Simulation summary

DFT (r2SCAN) run on amorphous InGaZnO4 quenched at 3 K/ps, O atom (bonded to 3 In and 1 Zn; 3.70 Å from the defect) at an O vacancy holding one H (charge -1; as H on metal; the missing O was bonded to 2 Ga and 1 Zn; nearest metals Ga at 1.6 Å, Zn at 1.7 Å, Ga at 2.1 Å, Ga at 3.1 Å and Zn at 3.5 Å) (remark: such values missed their lab check; a learned potential made the glass; it may ionize in a larger cell; metals trap two of the electrons, and in HSE06 such forms are almost never as stable as charge +1) finished: oxygen-17 quadrupolar coupling C_Q = -2.65 MHz, EFG tensor asymmetry = 0.76
DFT (r2SCAN) run on amorphous indium gallium zinc oxide with an atomic ratio of In:Ga:Zn = 1:4:1, O atom (bonded to 1 In and 2 Ga; 3.40 Å from the defect) at interstitial H (charge -1; as a hydroxyl; nearest metals Ga at 2.4 Å, Ga at 2.5 Å, In at 2.6 Å, Ga at 2.7 Å and In at 2.9 Å) (remark: such values missed their lab check; a learned potential made the glass; metals trap two of the electrons, and in HSE06 such forms are almost never as stable as charge +1; includes a lasting rearrangement of the glass) finished: oxygen-17 quadrupolar coupling C_Q = 3.74 MHz, EFG tensor asymmetry = 0.32
LAK on r²SCAN geometries run on amorphous indium gallium zinc oxide with an atomic ratio of In:Ga:Zn = 10:1:1, O atom (bonded to 4 In at 2.15 to 2.26 Å), defect-free, melt-quenched sample 4 (remark: such values missed their lab check; a learned potential made the glass) finished: oxygen-17 quadrupolar coupling C_Q = 2.03 MHz
DFT (r2SCAN) run on amorphous In-Ga-Zn oxide (In:Ga:Zn = 2:1:3), O atom (bonded to 2 In, 1 Ga and 1 Zn; 2.97 Å from the defect) at interstitial H (charge +1; as a hydroxyl; nearest metals Zn at 2.5 Å, In at 2.7 Å, In at 2.7 Å, In at 2.7 Å and Zn at 2.9 Å) (remark: such values missed their lab check; a learned potential made the glass; includes a lasting rearrangement of the glass) finished: oxygen-17 quadrupolar coupling C_Q = 2.34 MHz, EFG tensor asymmetry = 0.47